DFT results

| compound | case | method | remark | solution energy (taking up wurtzite BeO and giving off monoclinic HfO2) [eV per Be] | change on doping in the vacuum-level step (face near the dopants minus far face) [eV] |
|---|---|---|---|---|---|
| freestanding (-111)-oriented monoclinic HfO2 (P21/c) thin film with a thickness of 6 cation layers | bare slab, 1 Be_Hf + 1 V_O per 44 Å² cell, Be in the topmost cation layer | r2SCAN on r2SCAN+rVV10 geometries | not checked against measurements | 1.071 | 0.32 |